First-principles data

* H-covered pseudomorphic Si0.75Ge0.25(001)-2×1 with the in-plane lattice of Si, film strain −1.0%, reaction H(g) + H* → H2(g) (abstraction by a radical) at a surface Si atom, 2.36 nm² cell: ωB97M-V//r²SCAN+rVV10 (remark: not checked against measurements; one random arrangement of the alloy) E_rxn (separated products vs. separated reactants) -0.97 eV, product-complex energy relative to the separated reactants (products adsorbed, not yet desorbed) -1.00 eV, E_des of the gaseous product 0.03 eV
* bare NiO(100), etch step Br2(g) → 2 Br (each on 1 Ni) (Br2 breaking its Br-Br bond), 1.38 nm² cell: RPBE//r²SCAN+rVV10 (remark: not checked against measurements; a structure isn't fully relaxed; its electronic state is in doubt; no Hubbard U) product energy with respect to the separated reactants -0.93 eV
* carbon-doped oxide (SiCOH) with two CH3 for every three Si (amorphous Si27C18O45H54 model), reaction Si-CH3 + H2O → Si-OH + CH4 of one molecule with one Si-CH3 bond, at one 1.83 Å bond picked as typical, with the attacked Si bonded to 3 O and 1 C, and the leaving C to 3 H and 1 Si at angles of 108°, 111° and 113° to the bond: PBE0-D3(BJ) on r²SCAN+rVV10 geometries (remark: the same calculation in r2SCAN+rVV10 missed its lab check on reaction energies; the glass is a bond-switching model) reaction energy E_rxn (w.r.t. the isolated molecule and bare glass, by-product outgassed, negative if downhill) -1.18 eV
* Al(N(CH3)2)I* and I* formation from Al(N(CH3)2)I2* on the Al3Sc(111) surface terminated by aluminum and scandium: r²SCAN+rVV10//rev-vdW-DF2 (remark: this method puts whole depositions too far uphill) ΔE_rxn (species adsorbed separately) -0.19 eV
* fragmentation of surface-bound CH2C(C)CH2 into surface-bound CH2CCH2 and a carbon adatom on the (001) face of beta-Mo2N terminated by molybdenum and nitrogen: optB88-vdW//rev-vdW-DF2 (remark: not checked against measurements) ΔE_rxn (species adsorbed separately) -0.26 eV
* reaction Mo(cyclo[CCHCHCHCH])(Cp)* → Mo(Cp)* + cyclo[CCHCHCHCH]* on Si-terminated Mo3Si(110): rev-vdW-DF2 (remark: this method puts whole depositions too far uphill) ΔE_rxn (species adsorbed separately) -0.24 eV
* CH3N(C)CH2* fragmentation step giving CH3NC* + CH2* on an Mo(110) slab: optB88-vdW//rev-vdW-DF2 (remark: not checked against measurements) ΔE_rxn (species adsorbed separately) -0.89 eV
* the reaction CH3C* → CH3* + C* on Pt(111): RPBE//rev-vdW-DF2 (remark: not checked against measurements) ΔE_rxn (species adsorbed separately) 1.04 eV
* CH3NC(CH3)NCH2* + O* -> CH3NC(CH3)NCH* + OH* on Ni (111): RPBE//rev-vdW-DF2 (remark: not checked against measurements) ΔE_rxn (species adsorbed separately) 0.22 eV
* CCHCHCCHC* → CHCCHCHC* + C* on N-precovered Rh(111) (4.0 N/nm²), 1.01 nm² cell: rev-vdW-DF2 (remark: not checked against measurements; the layer rearranges into a higher form than its reference, and a lower one may exist) ΔE_rxn (species adsorbed separately) 0.30 eV
* reaction Ir(EtCp)(CO)2* → Ir(EtCp)(CO)* + CO* on Ir(111): optB88-vdW//rev-vdW-DF2 (remark: this method puts whole depositions too far uphill) ΔE_rxn (species adsorbed separately) -0.61 eV
* SiClI2* dissociation into SiI2* and Cl* on the Si-terminated C49-TiSi2(021) surface (a < c < b): rev-vdW-DF2 (remark: not checked against measurements; the surface itself rearranges; an adsorbate has partly split) ΔE_rxn (species adsorbed separately) -0.44 eV
* clean Si(001)-2×1 at an in-plane strain of −3.0%, reaction In (adatom) + Si (top layer) → In (top layer) + Si (adatom) (an adatom's exchange into the top layer), 2.22 nm² cell: RPBE//r²SCAN+rVV10 (remark: not checked against measurements; its electronic state is in doubt) reaction energy to the product at the most stable site found 0.95 eV
* the reaction CNH2* → CNH* + H* on Ni/Si-terminated NiSi(010) (axes b < a < c): r²SCAN+rVV10//rev-vdW-DF2 (remark: not checked against measurements) ΔE_rxn (species adsorbed separately) 0.07 eV
* reaction Ti(HN(CH3)2)Cp(NH)* → TiCp(NH)* + HN(CH3)2* on N/Ti-terminated TiN(100): RPBE//rev-vdW-DF2 (remark: this method puts whole depositions too far uphill) ΔE_rxn (species adsorbed separately) -0.38 eV
* a-HfO2 with a surface OH coverage of 6.7 per nm², reaction [C6H6N]* + HfI4 → I* + [C6H6N]HfI3 at a full inhibitor layer of aniline (bound by aniline + OH* → C6H6N* + H2O; 4.2 per nm²), less one molecule per cell,, 1.19 nm² cell: optB88-vdW//r²SCAN+rVV10 (remark: not checked against measurements; one patch of a glass that a learned potential made) reaction energy including product desorption, relative to the separated reactants 0.23 eV
* the reaction Co(tmeda)Cl2* + SiH3* → Co(tmeda)Cl* + SiH3Cl* on Co/Si-terminated CoSi(100), tmeda: tetramethylethylenediamine: optB88-vdW//rev-vdW-DF2 (remark: this method puts whole depositions too far uphill) ΔE_rxn (species adsorbed separately) 0.21 eV
* the reaction CoH(tmeda)Cl* + H* → Co(tmeda)Cl* + H2* on Al/Co-terminated CoAl(110), tmeda: tetramethylethylenediamine: optB88-vdW//rev-vdW-DF2 (remark: this method puts whole depositions too far uphill; the program warned about an electronic state) ΔE_rxn (species adsorbed separately) 1.30 eV
* reaction WCp2* → W(Cp)* + (Cp)* on W(110): RPBE//rev-vdW-DF2 (remark: this method puts whole depositions too far uphill) ΔE_rxn (species adsorbed separately) -0.30 eV
* Al(N(CH3)3)* → Al* + N(CH3)3* on Al-terminated RuAl(100): r²SCAN+rVV10//rev-vdW-DF2 (remark: this method puts whole depositions too far uphill) ΔE_rxn (species adsorbed separately) -0.50 eV
* CH3CHC* → CH2CHC* + H* step on the Si-terminated PtSi(011) slab (axes b < a < c): RPBE//rev-vdW-DF2 (remark: not checked against measurements; the surface itself rearranges) ΔE_rxn (species adsorbed separately) -0.11 eV
* otherwise clean GaP(001)-2×4 with mixed dimers, reaction CH3* + H* → CH4(g) (recombinative desorption) at the two atoms of one dimer (Ga-CH3 and P-H), 2.36 nm² cell: r²SCAN+rVV10 (remark: not checked against measurements; the surface rearranged as it relaxed) reaction energy to the separated products 0.18 eV, pre-desorption reaction energy (to adsorbed products) 0.05 eV, E_des of the gaseous product 0.13 eV
* H-terminated Si(001)-(2×1), reaction H* + H* → H2(g) (recombinative desorption) at the two atoms of one dimer (Si-H and Si-H), 2.36 nm² cell: HSE06-D3(BJ)//r²SCAN+rVV10 with a CCSD(T) cluster correction (remark: not checked against measurements) reaction energy to the separated products 2.19 eV, pre-desorption reaction energy (to adsorbed products) 2.15 eV, E_des of the gaseous product 0.04 eV
* bare ruthenium(0001), reaction C6H15O3Si* + H2 → Si(nPr)(OMe)3 + H* at a full inhibitor layer of trimethoxy(propyl)silane (bound by Si(nPr)(OMe)3 → SiC6H15O3* + ½ H2; 1.9 per nm²), 1.57 nm² cell: r²SCAN+rVV10 (remark: this method missed its lab check on layers' densities and losses; the reference surface relaxed to a lower form) reaction energy from the separated reactants to the adsorbed products -0.76 eV, reaction energy including product desorption, relative to the separated reactants 0.50 eV, product desorption energy 1.27 eV
* amorphous Al2O3 with 7.2 OH per nm², reaction O-[C6H15Si]* + MoO2Cl2 → O-MoOCl2(O[C6H15Si])* at a full inhibitor layer of butyl(dimethylamino)dimethylsilane (bound by SiMe2(nBu)(NMe2) + H* → SiC6H15* + C2H7N; 2.7 per nm²), 1.11 nm² cell: optB88-vdW//r²SCAN+rVV10 (remark: not checked against measurements; one patch of a glass that a learned potential made; the slab has a lower form) reaction energy from the separated reactants to the adsorbed products -0.71 eV
* NH2/NH-terminated amorphous Si3N4 (4.3 NH2/nm², 4.3 NH/nm²), reaction OctSH → C8H17S* + H* (by S-H scission, opening one of the surface's Si-N bonds; OctSH = 1-octanethiol), 2.33 nm² cell: optB88-vdW//r²SCAN+rVV10 (remark: not checked against measurements; its edge-sharing tetrahedra may be unusually reactive; one patch of a glass that a learned potential made; the slab has a lower form) reaction energy from the separated reactants to the adsorbed products -0.85 eV
* CHC* → CH* + C* on the Si-terminated (011) surface of MnP-type RhSi (b < a < c): optB88-vdW//rev-vdW-DF2 (remark: not checked against measurements) ΔE_rxn (species adsorbed separately) 1.58 eV
* elementary step AlF* → Al* + F* on the Al-terminated (110) surface of Al3Ta: r²SCAN+rVV10//rev-vdW-DF2 (remark: this method puts whole depositions too far uphill) ΔE_rxn (species adsorbed separately) -0.21 eV
* reaction Al(CH3CH(CH2)CH3)2(iPr-amd)* → Al(CH3CH(CH2)CH3)(iPr-amd)* + CH3CH(CH2)CH3* on Al-terminated θ-CuAl2(001), iPr-amd: N,N'-diisopropylacetamidinate: r²SCAN+rVV10//rev-vdW-DF2 (remark: this method puts whole depositions too far uphill) ΔE_rxn (species adsorbed separately) -0.52 eV
* hydroxylated monoclinic ZrO2(-111) facet bearing 4.5 bridging OH groups per square nanometer, reaction O-H* + Hf(MeCp)2Me2 → O-Hf(MeCp)Me2* + MeCpH (Hf(MeCp)2Me2 = dimethylbis(methylcyclopentadienyl)hafnium), 1.33 nm² cell: rev-vdW-DF2//r²SCAN+rVV10 (remark: not checked against measurements) reaction energy from the separated reactants to the adsorbed products -1.11 eV, reaction energy including product desorption, relative to the separated reactants -0.49 eV, ΔE, separated reactants → separated products, annealed surface -0.89 eV, product desorption energy 0.62 eV
* the reaction HCN* → CN* + H* on Si-terminated TiSi(210) (axes b < c < a): optB88-vdW//rev-vdW-DF2 (remark: not checked against measurements) ΔE_rxn (species adsorbed separately) 0.29 eV
* bare copper(111), reaction Hf(NEtMe)4 → Hf(NEtMe)3* + NEtMe* (Hf(NEtMe)4 = tetrakis(ethylmethylamido)hafnium) at a full inhibitor layer of butanethiol (bound by BuSH → C4H9S* + ½ H2; 6.1 per nm²), 1.48 nm² cell: rev-vdW-DF2//r²SCAN+rVV10 (remark: not checked against measurements; a product has no bond to the surface, and might desorb; a surface atom is drawn up, over an unknown barrier; includes a rearrangement of the surface) reaction energy from the separated reactants to the adsorbed products 1.38 eV